1. gaseous OsF3, name: osmium trifluoride: r2SCAN-D4//ωB97X-D3(BJ) (remark: not checked against measurements) vertical ionization potential 10.19 eV, IE_ad 9.50 eV, vertical electron affinity (VEA) 2.05 eV, adiabatic electron affinity EA_ad 2.44 eV
2. the gas-phase reaction Si(SiMe3)F3 → SiF3 + SiMe3: ωB97M-V//PBE0-D3(BJ) bond dissociation enthalpy (BDE) at 298 K 371.3 kJ/mol, Gibbs energy change on reaction at 298 K and 1 bar 318 kJ/mol, Gibbs energy change on reaction at 500 K and 1 bar 281 kJ/mol, Gibbs energy change on reaction at 700 K and 1 bar 243 kJ/mol
3. polar orthorhombic (Pca21) HfO₂, polar-phase (111) in-plane lattice, ε∥ = +3%, this phase in its lowest-energy epitaxial orientation: r2SCAN+rVV10 cell volume divided by the number of cation sites 34.27 Å³, mean in-plane stress (tensile positive) 9.4 GPa
4. gaseous Zn(SMe), name: (methanethiolato)zinc: binary-encounter-Bethe (BEB) theory on Hartree-Fock orbitals with an ωB97M-V threshold (remark: not checked against measurements) total electron ionization cross section at 8 eV 0.0304 Å², total electron ionization cross section at 10 eV 0.574 Å², total electron ionization cross section at 12 eV 1.52 Å², total electron ionization cross section at 15 eV 2.98 Å², total electron ionization cross section at 20 eV 5.20 Å², total electron ionization cross section at 30 eV 7.95 Å²